r²SCAN run on GdLaO3 (Pnma) finished: elastic shear modulus = 58 GPa, elastic modulus (E) = 153 GPa
r²SCAN run on HoPt (Cmcm) finished: elastic shear modulus = 36 GPa, elastic modulus (E) = 97 GPa
r²SCAN run on Sn5Ag3P6 (I-42m) finished: elastic shear modulus = 28 GPa, elastic modulus (E) = 71 GPa
PBEsol run on MoW3C4 (P-6m2) finished: elastic shear modulus = 283 GPa, elastic modulus (E) = 687 GPa
PBEsol run on MgTeO3 (Pnma) finished: elastic shear modulus = 62 GPa, elastic modulus (E) = 154 GPa
r2SCAN+rVV10 run on AlGaTe2 (R3m) finished: elastic shear modulus = 16 GPa, elastic modulus (E) = 41 GPa
r²SCAN run on FeB (Pccn) finished: elastic shear modulus = 67 GPa, elastic modulus (E) = 184 GPa; vs experiment: FeB (Pnma): Young's modulus = 343 GPa (298 K)
r²SCAN run on half-Heusler RuNbSb (F-43m) finished: elastic shear modulus = 73 GPa, elastic modulus (E) = 194 GPa
r2SCAN+rVV10 run on ThLa2CsSb2Te2 (R-3m) finished: elastic shear modulus = 23 GPa, elastic modulus (E) = 58 GPa
PBEsol run on Al4CuPtNa2Ge2 (I4/mmm) finished: elastic shear modulus = 35 GPa, elastic modulus (E) = 87 GPa
r²SCAN run on WTa (Cmmm) finished: elastic shear modulus = 77 GPa, elastic modulus (E) = 210 GPa
r²SCAN run on HfAs2O7 (C2) finished: elastic shear modulus = 47 GPa, elastic modulus (E) = 121 GPa
r2SCAN+rVV10 run on Ti4Sb2S11 (P-1) finished: elastic shear modulus = 16 GPa, elastic modulus (E) = 40 GPa
r²SCAN run on W3NaC2N2 (P-3m1) finished: elastic shear modulus = 68 GPa, elastic modulus (E) = 186 GPa
r2SCAN+rVV10 run on Al4CaBaSi4O16 (P-3) finished: elastic shear modulus = 43 GPa, elastic modulus (E) = 114 GPa
r²SCAN run on Au4Ti3N2 (P-3m1) finished: elastic shear modulus = 57 GPa, elastic modulus (E) = 154 GPa